First-principles data

Compound & Symmetry & Functional & Result \\
\hline
Li3PuN3 & I4/mmm & DFT-r2SCAN & net spin moment (with spin-orbit coupling) 0.94 μB per formula unit \\
Ag3Br2Cl3 & Cm & r2SCAN+rVV10 & hole mass (along b) 0.63 m_e; hole mass (at 4° from c) 4.3 m_e; hole mass (at 4° from the normal to the bc plane) 27 m_e \\
Zr2SnN & P63/mmc & DFT-r2SCAN & field gradient Vzz (N) -0.04 ×10²¹ V/m² \\
AmBr2 & Pnma & r2SCAN+rVV10 & volume 32 Å³ per atom \\
PrCoGe3 & I4mm & DFT-r2SCAN & colour CIELAB (L*) 81; colour CIELAB (a*) -1; colour CIELAB (b*) 5; colour CIELAB (C*) 5 \\
ScRu4Ga3 & Pmmm & DFT-r2SCAN & elastic constant (C11) 302 GPa; elastic constant (C12) 142 GPa; elastic constant (C13) 141 GPa; elastic constant (C22) 329 GPa; elastic constant (C23) 131 GPa; elastic constant (C33) 329 GPa \\
Ba2FePtO6 & Fm-3m & r2SCAN+U & colour CIELAB (L*) 56; colour CIELAB (a*) 5; colour CIELAB (b*) 5; colour CIELAB (C*) 7 \\
Cs2K2SI2 & I4/mmm & r2SCAN+rVV10 shifted to the HSE06 gap & refractive index at 589 nm (across c) 1.75; refractive index at 589 nm (along c) 1.82 \\
C10H5ClO3 & P-1 & DFT-r2SCAN & r2SCAN gap without the coupling 2.70 eV \\
Ca2NiAs2 & C2/m & DFT-r2SCAN & reflectance (450 nm) 40 %; reflectance (550 nm) 39 %; reflectance (633 nm) 39 %; reflectance (650 nm) 39 % \\
Sr3NiP2 & Pnma & r2SCAN+rVV10 & mean Bader basin volume (Sr) 20.5 Å³; mean Bader basin volume (Ni) 18.9 Å³; mean Bader basin volume (P) 34.1 Å³ \\
Y4NiCr3O12 & P-1 & r2SCAN+U & mean spins with what they induce (Ni) 2 μB \\
Sr2IrCuGa4 & Amm2 & DFT-r2SCAN & states at the Fermi level per eV per atom of its element (Sr 4d) 0.42; states at the Fermi level per eV per atom of its element (Ir 5d) 0.57; states at the Fermi level per eV per atom of its element (Cu 3d) 0.087; states at the Fermi level per eV per atom of its element (Ga 4s) 0.047; states at the Fermi level per eV per atom of its element (Ga 4p) 0.43 \\
YPdTeO6 & P-31c & DFT-r2SCAN & electron density of states mass 14 m_e; effective density of conduction states at 300 K 1.3e+21 per cm³; distance to the next conduction band of its spin 0.25 eV; hole mass 6.0 m_e; hole density of states mass 6.1 m_e; effective density of valence states at 300 K 3.8e+20 per cm³ \\
CoZrF6 & R-3m & r2SCAN+U & field gradient Vzz (Co) 9.18 ×10²¹ V/m²; field gradient's asymmetry (Co) 0.00; quadrupole coupling size (Co) 93.2 MHz; highest NQR line (Co) 20.0 MHz; field gradient Vzz (Zr) 0.157 ×10²¹ V/m²; field gradient's asymmetry (Zr) 0.06 \\
Ta2NiRh5 & Pbam & DFT-r2SCAN & energy of formation -0.6 eV per atom \\
C14H10BrN3 & Cc & r2SCAN+rVV10 & volume 11 Å³ per atom \\
YAgPd6O8 & Pm-3 & DFT-r2SCAN & shear modulus 49.0 GPa; Young's modulus 135 GPa; Poisson ratio 0.38; density 8.30 g/cm³; hydrostatic bulk modulus 188 GPa; universal anisotropy index 0.48 \\
AlPO4 & P6222 & DFT-r2SCAN & field gradient Vzz (Al) 1.16 ×10²¹ V/m²; field gradient's asymmetry (Al) 0.53; quadrupole coupling size (Al) 4.11 MHz; highest NQR line (Al) 1.18 MHz; field gradient Vzz (P) 0.66 ×10²¹ V/m²; field gradient's asymmetry (P) 0.57 \\
Ba2CaSb2 & P21/c & r2SCAN+rVV10 & shear modulus 11.8 GPa; Young's modulus 31.1 GPa; Poisson ratio 0.32; density 4.49 g/cm³; hydrostatic bulk modulus 28.6 GPa; universal anisotropy index 0.43 \\
Cd2MnPuO6 & R-3 & r2SCAN+U shifted to the HSE06 gap & refractive index at long wavelengths 2.52; electronic permittivity 6.33; refractive index at 589 nm 2.94; birefringence at long wavelengths 0.036; birefringence at 589 nm 0.024; onset of direct absorption at 1 per μm 2.49 eV \\
In3Se & Imm2 & r2SCAN+rVV10 & density 6.60 g/cm³ \\
Ag2TeSe2S & Cc & r2SCAN+rVV10 & elastic constant (C44) 8.0 GPa; elastic constant (C55) 13.0 GPa; elastic constant (C66) 10.1 GPa; elastic constant (C15) 3.3 GPa; elastic constant (C25) 10.0 GPa; elastic constant (C35) 7.2 GPa \\
CsNdNb2O7 & P4/mmm & DFT-r2SCAN & mean electron mass 0.53 electron masses \\
Al9Si2O16(BO3) & Cm & DFT-r2SCAN & energy above hull 12 meV/atom; cohesive energy 6.48 eV/atom; density 3.12 g/cm³ \\
Ag2GaAl2 & R-3m & DFT-r2SCAN & permittivity at 633 nm (ε1) -31; permittivity at 633 nm (ε2) 32 \\
C8H20Br2CoO6 & P-1 & r2SCAN+rVV10 & electrons per atom (filled shells, O 2p) 4.5; band centre from the valence band top (filled shells, O 2p) -5.23 eV; electrons per atom (filled shells, Br 4p) 5.6; band centre from the valence band top (filled shells, Br 4p) -1.74 eV \\
C14H15N3O4S & P-1 & r2SCAN+rVV10 & mean Bader basin volume (C) 8.9 Å³; mean Bader basin volume (H) 5.8 Å³; mean Bader basin volume (O) 15.9 Å³; mean Bader basin volume (N) 11.3 Å³; mean Bader basin volume (S) 31.4 Å³ \\
Sc12Co5Bi & Immm & DFT-r2SCAN & volume 20 Å³ per atom \\
Ti6PtIn & Pm-3 & DFT-r2SCAN & states at Fermi level with spin-orbit coupling 1.07 per eV per atom \\
ZrTi2Pd4As4 & Pm & DFT-r2SCAN & states at the Fermi level 0.16 per eV per atom \\
SrIrAs & P213 & DFT-r2SCAN & bulk modulus 92 GPa \\